First-principles data

Calculations on CNH adsorbed on Si-terminated C54-TiSi2(111) with r2SCAN+rVV10//rev-vdW-DF2 (remark: the same calculation in rev-vdW-DF2 missed its lab check; the surface itself rearranges) yield a formation energy E_f with respect to gaseous CH4, NH3 and H2 of 2.46 eV.